Computed values

formula & space group & system & theory & result \\
\hline
Zr$_4$AuAlN$_2$ & P$\bar{6}$m2 & - & r²SCAN & mass density 7.778 g cm⁻³; average nearest-neighbour interatomic distance 2.443 Å; unit-cell parameter a 3.277 Å; unit cell dimension c 14.16 Å; ⟨d⟩ from the Al site to its 12 NNs 3.131 Å \\
ordered CaGe$_{0.5}$Si$_{0.5}$ & Amm2 & - & r²SCAN & mass density 3.110 g cm⁻³; average nearest-neighbour interatomic distance 2.803 Å; unit-cell parameter a 3.957 Å; lattice constant b 4.549 Å; unit cell dimension c 10.73 Å; ⟨d⟩ from the Ge site to its 2 NNs 2.512 Å \\
LuBiO$_4$ & C2/c & - & r²SCAN & mass density 9.748 g cm⁻³; average nearest-neighbour interatomic distance 2.082 Å; unit-cell parameter a 7.170 Å; lattice constant b 10.98 Å; unit cell dimension c 5.202 Å; β (conventional cell) 131.8 deg \\
LiScPtSn & F$\bar{4}$3m & +3% (001) biaxial strain & r²SCAN & mass density 8.647 g cm⁻³; average nearest-neighbour interatomic distance 2.838 Å; d$_{min}$(Sc–first shell) 2.838 Å; largest Sc–ligand distance in the first coordination shell 2.838 Å; ε$_⊥$ (normal to the (001) plane) -2.978 % \\
SrTaP$_2$O$_8$ & C2/m & - & r²SCAN & mass density 4.668 g cm⁻³; average nearest-neighbour interatomic distance 1.655 Å; unit-cell parameter a 8.239 Å; lattice constant b 5.291 Å; unit cell dimension c 7.499 Å; β (conventional cell) 93.63 deg \\
MoRh$_2$Al$_3$ & P4/mmm & - & r²SCAN & mass density 7.652 g cm⁻³; average nearest-neighbour interatomic distance 2.592 Å; unit-cell parameter a 2.943 Å; unit cell dimension c 9.587 Å; ⟨d⟩ from the Mo site to its 12 NNs 2.814 Å \\
L12 Pt$_3$Ag & Pm$\bar{3}$m & under uniaxial strain of -1.6% in the [001] direction & r²SCAN & mass density 18.46 g cm⁻³; average nearest-neighbour interatomic distance 2.794 Å; d$_{min}$(Ag–first shell) 2.794 Å; largest Ag–ligand distance in the first coordination shell 2.826 Å; mean lateral strain ε$_{lat}$ 0.689 % \\
KRb₂BP₂ & I4/mmm, tetragonal & - & PBEsol & mass density 2.259 g cm⁻³; average nearest-neighbour interatomic distance 2.606 Å; unit-cell parameter a 5.251 Å; unit cell dimension c 15.08 Å; ⟨d⟩ from the Rb site to its 4 NNs 3.296 Å \\
TaVSn & Imma & - & r²SCAN & mass density 11.14 g cm⁻³; average nearest-neighbour interatomic distance 2.708 Å; unit-cell parameter a 5.096 Å; lattice constant b 5.647 Å; unit cell dimension c 7.267 Å; ⟨d⟩ from the Sn site to its 6 NNs 2.694 Å \\
FeWF$_6$ & Fm$\bar{3}$m & - & r²SCAN & mass density 4.673 g cm⁻³; average nearest-neighbour interatomic distance 1.987 Å; unit-cell parameter a 7.951 Å; ⟨d⟩ from the W site to its 6 NNs 1.986 Å \\
Zr4CN3 & Pmmm & - & r²SCAN & mass density 7.055 g cm⁻³; average nearest-neighbour interatomic distance 2.297 Å; unit-cell parameter a 3.268 Å; lattice constant b 4.610 Å; unit cell dimension c 6.546 Å; ⟨d⟩ from the Zr site to its 6 NNs 2.310 Å \\
Ca$_2$O$_5$I & C2 & - & r²SCAN & mass density 3.727 g cm⁻³; β (conventional cell) 125.2 deg; ⟨d⟩ from the Ca site to its 6 NNs 2.391 Å \\
Cu$_2$HgSnSe$_2$STe & Cm & - & r²SCAN & mass density 6.317 g cm⁻³; average nearest-neighbour interatomic distance 2.423 Å; unit-cell parameter a 8.327 Å; lattice constant b 8.332 Å; unit cell dimension c 7.083 Å; β (conventional cell) 125.2 deg \\
Bi$_2$GeSb$_2$Te$_7$ & P$\bar{3}$m1 & - & r2SCAN+rVV10 & mass density 6.907 g cm⁻³; average nearest-neighbour interatomic distance 3.030 Å; unit-cell parameter a 4.315 Å; ⟨d⟩ from the Bi site to its 6 NNs 3.153 Å \\
MgCd$_3$Hg$_2$Se$_2$Te$_4$ & P1 & - & HSE06 & mass density 6.043 g cm⁻³; average nearest-neighbour interatomic distance 2.711 Å; unit-cell parameter a 7.829 Å; lattice constant b 7.830 Å; unit cell dimension c 7.838 Å; mean bond length at the Cd site for 4-fold coordination 2.781 Å \\
Sr$_4$OSe$_3$ & P4/mmm & - & r²SCAN & mass density 4.479 g cm⁻³; average nearest-neighbour interatomic distance 2.834 Å; unit-cell parameter a 4.323 Å; unit cell dimension c 11.97 Å; ⟨d⟩ from the O site to its 6 NNs 2.910 Å \\